1. corundum (Al2O3), nearest-neighbor Ca_Al–La_Al pair, charge 0, spin 1/2, about C1 symmetry, nucleus: La with 10 O at 2.14 to 2.99 Å, part of the defect, 4.09 Å from the atom with the most spin: r2SCAN on HSE06 geometries (remark: the isotropic part lacks core polarization) isotropic HFCC for lanthanum-139 62.4 MHz, anisotropic HF constant b of ¹³⁹La (defined by A∥ = a + 2b) 66.4 MHz
2. bare hexagonal La2O3(0001), O atom (bonded to Ru, and to La of the surface; one of 3 alike) of intact adsorbed RuO4, coverage 0.83 per nm²: r2SCAN ΔSCF on r2SCAN+rVV10 geometries (remark: its lab check passed, but had no case like this; a little less sure, as it converged slowly) BE(O 1s) relative to E_vac of the surface prior to adsorption (single-line experimental calibration) 535.05 eV
3. bare Si(111) reconstructed 2×2 with adatoms and rest atoms, surface Si atom (bonded to H and 3 Si; 1.1 Å below the adsorbate-free surface's top heavy atom) beside reacted H2S (split into SH (on Si) and H (on Si)), adsorption density 0.65 nm⁻²: HSE06 ΔSCF on r2SCAN+rVV10 geometries (remark: its lab check passed, but had no case like this; the real surface's full reconstruction is left out; other products may be lower) BE(Si 2p3/2) relative to E_vac of the surface prior to adsorption (single-line experimental calibration) 104.32 eV, E_B(Si 2p3/2) − E_B(substrate Si 2p3/2) 0.22 eV
4. hydroxylated wurtzite ZnO(10-10) slab with surface densities of 3.0 terminal OH, 3.0 bridging OH and 3.0 H2O per nm², surface Zn atom (bonded to 3 O, and to Cl of the adsorbate; 1.6 Å below the adsorbate-free surface's top heavy atom) beside reacted SiMe3Cl (split into C3H10OSi (with OH from the slab, with no bond to the surface) and Cl (on Zn)), adsorption density 0.75 nm⁻²: r2SCAN ΔSCF on r2SCAN+rVV10 geometries (remark: its lab check passed, but had no case like this; other products may be lower) E_B(Zn 2p3/2) − E_B(substrate Zn 2p3/2) 0.60 eV, initial-state contribution to the Zn 2p3/2 core-level shift relative to the substrate peak 0.46 eV, relaxation contribution to the Zn 2p3/2 chemical shift with respect to the substrate peak 0.14 eV
5. Re(0001) with 3.8 F per nm² on its terrace, etch step *ReF4 + *F → ReF5(g) (the Re is an adatom, and takes F from the terrace), 1.05 nm² cell: transition-state theory on r2SCAN+rVV10 (remark: not checked against measurements; the products lie above the transition state) log10 of the rate constant of the barrier-crossing step at 25 °C, with k in s⁻¹ -5.1, log10 of the rate constant of the barrier-crossing step at 250 °C, with k in s⁻¹ 2.2, log10 of the rate constant of the barrier-crossing step at 600 °C, with k in s⁻¹ 6.1
6. a-Ga-Zn-O (cation ratio Ga:Zn = 1:2), O atom (bonded to 1 Ga and 3 Zn at 1.89 to 2.04 Å), undefected host, quenched structure no. 3: LAK on r2SCAN geometries (remark: such values missed their lab check; a learned potential made the glass) nuclear quadrupole coupling constant C_Q of ¹⁷O -2.44 MHz
7. cubic GaP, Nb_Ga, charge-state-specific ground-state geometry: DD-r2SCAN (remark: the spin is unsure; not checked against measurements) lowest of the three principal elastic dipole components, charge -1, Fermi level pinned to the VBM (positive = lattice dilation) 2.9 eV, elastic dipole tensor, middle principal component, q = -1, E_F at VBM, positive if the defect expands the lattice 2.9 eV, highest principal component of the elastic dipole tensor, P_max (charge state -1, Fermi level at the valence band maximum, positive for expansion of the host) 5.5 eV
8. short-circuited Pt/BaTiO3/Pt heterostructure (tetragonal P4mm film, all layers (001)-oriented), 17 cation layers with TiO2 termination, fcc Pt coherently strained to the film in-plane, ideal abrupt interfaces, single domain, full Al substitution of the outermost cation plane at the top interface, polarization directed away from the bottom interface: r2SCAN+rVV10 (remark: not checked against measurements; carriers spilled into the film in r2SCAN+rVV10, so barriers and fields reflect a pinned band edge, not the interface) out-of-plane zero-field polarization of the structure at the film center 27.8 μC cm⁻², dielectric displacement at the film centre 26.9 μC cm⁻²
9. an adlayer of N(CH3)2 on Al/Cu-terminated η2-CuAl(001) (axes b < c < a), 1.23 nm² cell: rev-vdW-DF2 (remark: the surface itself rearranges; may be far too high, as forms that rebuild the surface were set aside) eΦ at an adsorbate coverage of 6.5 per nm² 3.76 eV, average QTAIM (Bader) charge per adsorbate at 6.5 nm⁻² -0.77 e
10. cubic Y2O3 (#206), nearest-neighbor Ge_Y–N_O pair, charge +1, C1 symmetry, local vibrational mode: the 4th highest of 4, mostly of atoms other than the defect's N: r2SCAN (remark: its lab check passed, but had no case like this; may lie within the host's longitudinal optical band) ω_harm 630 1/cm
11. α-quartz SiO2, nearest-neighbor Sn_Si–Zr_Si pair, charge-state-specific ground-state geometry: HSE06 (remark: the pair may not be bound; the supercell may bias an open shell's anisotropy; not checked against measurements) Fermi level above E_V at which the stable charge state changes between +1 and 0, for a hydrostatic volume change of -1.5% 0.464 eV, Fermi level above E_V at which the stable charge state changes between +1 and 0, for a hydrostatic volume change of +1.5% 0.319 eV, (+1/0) charge transition level above the VBM at -2% biaxial strain in the (001) plane 0.578 eV, (+1/0) charge transition level above the VBM at +2% biaxial strain in the (001) plane 0.161 eV, (+1/0) charge transition level above the VBM at -1% strain under uniaxial stress along [100], most favorable defect orientation 0.455 eV, (+1/0) charge transition level above the VBM at +1% strain under uniaxial stress along [100], most favorable defect orientation 0.336 eV
12. adsorbate-free Ir (111) facet, O atom (bonded to C and Ti) of intact adsorbed Ti(OMe)4, adsorption density 0.98 nm⁻²: r2SCAN+rVV10 bond length d(O-C) 1.41 Å, bond length d(O-Ti) 1.80 Å, z − z(top heavy atom of the adsorbate-free surface) 3.6 Å
13. Ge(100)-(2×1):H with one H per dimer atom, etch step (*Ge)2(*GeH)Ge• + COF2(g) → (*Ge)2(*GeH)GeF + COF(g) (the dangling bond taking F from COF2), in-plane cell area of 1.28 nm²: r2SCAN+rVV10 (remark: not checked against measurements) adsorption energy E_ads before reaction (negative = exothermic) -0.24 eV, ΣE(isolated products) − ΣE(isolated reactants) 0.45 eV, relative energy of the adsorbed product state (separated reactants = 0) 0.13 eV, desorption energy E_des of the volatile product 0.32 eV
14. Ru(acac)3* ⟶ Ru(CH3C(O)CHC(CH2)O)(acac)2* + H* over Ru(0001) at a precoverage of 5.7 CO nm⁻², 1.59 nm² cell, acac: acetylacetonate: RPBE//rev-vdW-DF2 (remark: any barrier to entering the layer is left out) E_TS − E(gas-phase reactant) 2.66 eV
15. Cl elimination from adsorbed SiHCl3 to adsorbed SiHCl2 on Si-terminated PtSi(011) (lattice axes b < a < c) carrying 15.8 preadsorbed Si/nm², A = 1.58 nm²: r2SCAN+rVV10//rev-vdW-DF2 (remark: the same calculation in rev-vdW-DF2 missed its lab check on clean surfaces' barriers; the search may have missed a lower arrangement of the layer; the saddle is mainly another motion than the bond's breaking; the clean surface's value is doubtful; it binds differently on the clean surface) TS energy shift, covered minus clean surface, gas-referenced 0.09 eV
16. clean Cu2O(111), etch step COF2(g) → COF (on 1 Cu and 1 O) + F (on 2 Cu), with the surface's Cu-Cu formed, and Cu-Cu, Cu-Cu, Cu-O and Cu-O parted (COF2 breaking its C-F bond), cell area 1.24 nm²: r2SCAN+rVV10 (remark: the adsorbed state is a chemically bound adduct; the path starts from an adduct; the reference surface relaxed to a lower form; the surface is metastable, as it has a lower form) zero-point vibrational energy correction to the adsorption energy before reaction 0.02 eV